DFT results

crystal & symmetry & theory & remark & result \\
\hline
La2Ru4IrB4 & Fmmm & r²SCAN & - & unscreened intraband plasma energy 3.27 eV; smallest principal Drude plasma energy ħω_p 2.83 eV; lowest plasmon energy ħω_pl 14.44 eV; fraction of incident sunlight absorbed by an opaque specimen 47 %; VLT (10 nm film) 29 %; width of the photon-energy range with hyperbolic dispersion 0.00 eV \\
C19H17NS & P-1 & r2SCAN+rVV10 & - & cell volume per atom 9 Å³/atom \\
GdHCl2 & P63/mmc & r2SCAN+rVV10 shifted to the HSE06 gap & - & E_onset (direct absorption, α = 1/μm) 5.40 eV; calculated excess of the optical onset over the energy gap 0.06 eV; E_onset (direct absorption, α = 10/μm) 5.57 eV; linear absorption coefficient (direct transitions, 589 nm) 0.00 per μm; ideal PCE at 0.5 μm absorber thickness (direct transitions only) 0.0 % \\
Na5GeP3 & P21/c & r2SCAN shifted to the HSE06 gap & - & calculated excess of the optical onset over the energy gap 0.21 eV; E_onset (direct absorption, α = 10/μm) 2.44 eV; linear absorption coefficient (direct transitions, 589 nm) 2.8 per μm; ideal PCE at 0.5 μm absorber thickness (direct transitions only) 21.2 % \\
Y12Co6Au & Im-3 & r²SCAN & - & m(Y) 0.15 Bohr magnetons; m(Co) -0.92 Bohr magnetons; m(Au) 0.16 Bohr magnetons \\
Pd2Au2Zn7 & C2/m & r²SCAN & - & dNN(Zn–Zn) 2.39 Å; minimum Pd–Zn interatomic distance 2.58 Å; minimum Au–Zn interatomic distance 2.65 Å \\
ZrTi5N6 & C2/m & r²SCAN & metallic, and in good metals electrons carry most of the heat & bulk/shear modulus ratio 1.56; speed of longitudinal sound waves 9.56 km s⁻¹; transverse elastic wave velocity vt 5.62 km s⁻¹; average acoustic velocity 6.22 km s⁻¹; Debye temperature θD 862 K; minimum lattice thermal conductivity 2.5 W/m·K \\
RaAc2PdO5 & P4/mbm & r²SCAN & - & Eg (r2SCAN, no SOC) 2.74 eV \\
Ba2GaSe4 & P21/m & r2SCAN+rVV10 & - & Ba 5p electron count per atom (filled states) 6.0; barium 5p band centre (filled states only, Fermi level at zero) -12.65 eV; Ga 4s electron count per atom (filled states) 1.0; gallium 4s band centre (filled states only, Fermi level at zero) -7.54 eV; Ga 4p electron count per atom (filled states) 1.9; Se 4p electron count per atom (filled states) 4.9 \\
La3Al2Ge4 & C2/m & r²SCAN & - & bulk modulus K 68 GPa \\
Pd4Pt & R-3m & r²SCAN & - & spectral reflectance R(λ) at 450 nm 70 %; spectral reflectance R(λ) at 550 nm 72 %; spectral reflectance R(λ) at 633 nm 75 %; spectral reflectance R(λ) at 650 nm 76 % \\
Ba2Si3O8 & P21 & r²SCAN & - & hole effective mass along the b axis 21 m_e; hole effective mass at 21° from the normal to the bc plane 40 m_e \\
CsAlP2Se7 & C2 & r²SCAN & - & Eg (r2SCAN, no SOC) 1.88 eV \\
CaBeCl4 & I41/amd & r²SCAN & - & CBM effective mass 3.00 m_e \\
Zr2MoB6 & P6/mmm & r²SCAN & - & saturation magnetisation μ_0M_s 0.080 T; spin polarization P at the Fermi energy -4 % \\
C9H10Br3NO & P-1 & r2SCAN+rVV10 & - & bulk modulus K 14 GPa \\
La3Pt4As4 & Immm & r²SCAN & - & N(EF) with SOC 0.38 per eV per atom \\
Mg2TiPd3 & Cmmm & r²SCAN & - & width of the photon-energy range with hyperbolic dispersion 0.00 eV; ⟨ε2^inter⟩ (800–2500 nm) 31 \\
Rb3NiF7 & P4/mbm & r2SCAN+U & - & 11 component of the elastic stiffness tensor in Voigt notation 36.8 GPa; 12 component of the elastic stiffness tensor in Voigt notation 29.4 GPa; 13 component of the elastic stiffness tensor in Voigt notation 22.5 GPa; 33 component of the elastic stiffness tensor in Voigt notation 61.6 GPa; 44 component of the elastic stiffness tensor in Voigt notation 20.4 GPa; 66 component of the elastic stiffness tensor in Voigt notation 20.7 GPa \\
Ag2Cr3NbS8 & P2/m & r²SCAN & - & Vzz(Nb) 0.51 ×10²¹ V/m²; EFG asymmetry parameter η at the Nb site 0.05; Nb quadrupolar coupling constant CQ (absolute value) 3.94 MHz; highest Nb NQR frequency 0.656 MHz \\
Y2Ir4Ge3Si & P-4m2 & r²SCAN & - & enthalpy of formation -0.9 eV/atom \\
Hf2Ru3In & P4/mmm & r²SCAN & - & In quadrupolar coupling constant CQ (absolute value) 76.2 MHz; highest In NQR frequency 12.7 MHz \\
CsYMnTe3 & Cmcm & r2SCAN+rVV10 & - & average Bader charge of Cs 0.79 e; average Bader charge of Y 1.87 e; average Bader charge of Mn 0.89 e; average Bader charge of Te -1.18 e \\
Sc6CO5 & C2/m & HSE06 & - & calculated band gap Eg 0.0 eV \\